DFT results

1. tetragonal Be1 Te2 Zn1 in P4̄m2: r²SCAN with independent particles and HSE06's gap, at long wavelengths Δn(ω→0) in the IPA 0.029, independent-particle refractive index in the long-wavelength limit 2.70
2. Sc2PtGe in Amm2: r2SCAN modulus of elasticity in shear 54 GPa, Young's modulus E 141 GPa